First-principles data

Ca2ZnN2 (C2/m, monoclinic) was studied in DFT (r2SCAN), where its average nearest-neighbor distance at the 4-coordinate Ca site equals 2.431 angstrom. Within hybrid DFT (HSE06), CaSF (C2/m, monoclinic) is found to have an average nearest-neighbor distance at the 4-coordinate Ca site of 2.351 angstrom. Within DFT (r2SCAN), Ca2Zn2S3Se (Pm) is found to have an average nearest-neighbor distance at the 4-coordinate Ca site of 2.779 angstrom. Ag2CaSiSSe3 (Cm, monoclinic) was studied in DFT (r2SCAN), where its average nearest-neighbor distance at the 4-coordinate Ca site equals 2.883 angstrom.